DFT results

crystal  space group  system  theory  remark  result
ScZnAlO4  No. 160  neutral missing oxygen atom (next to 1 Al and 3 Zn), -3% biaxial strain in the (0001) plane of the ordered structure, 28-atom supercell  HSE06+D3(BJ)  -  calculated widest gap near the Fermi level 3.848 eV; calculated gap between filled and empty levels 3.848 eV
InGa2AlSb4  No. 160  (11-20) face, 11.0 Å thick film  r2SCAN meta-GGA  -  mean distance to the nearest neighbour 2.670 Å; distance between the film's outermost nuclei 9.843 Å; shortest distance between two atoms 2.624 Å
K2NaAlAsP  No. 46  -  PET-OMat-S (machine-learned potential)  -  bulk modulus 22 GPa
epsilon-Fe2N-type W2C  -  nitrogen on the carbon site (site 1 of 2), site fraction 1/9  DFT (PBEsol)  doubtful: it includes the strain energy of another functional's geometry  substitution energy -0.43 eV
Sn3N4  No. 159  oxygen on the nitrogen site (site 4 of 4), site fraction 1/16  SevenNet-0 (machine-learned potential)  -  substitution energy -2.98 eV
4H-Ge  -  -  r2SCAN meta-GGA  -  calculated gap between filled and empty levels 0.000 eV
WVSe2S2  -  sheet  PW91  doubtful  density of states within about 0.4 eV of the Fermi level 0.515 states/eV per atom
HgZnTe2  No. 156  (11-20) face, 4.5 Å thick film  DFT (PBEsol)  -  ionization potential 5.53 eV
MoAlSi  No. 153  indium on the aluminum site, site fraction 1/9  DFT-LDA  -  density of states within about 0.4 eV of the Fermi level 0.446 states/eV per atom
In2PAs  No. 122  -  PET-OMat-S (machine-learned potential)  -  bulk modulus 53 GPa
Ta2O5  No. 59  (010) face, 6.5 Å thick film  DFT (PBEsol)  -  mean distance to the nearest neighbour 1.928 Å; distance between the film's outermost nuclei 4.527 Å; shortest distance between two atoms 1.878 Å
MgZnO2  No. 160  (11-20) face, 6.5 Å thick film  r2SCAN+rVV10  -  ionization potential 5.66 eV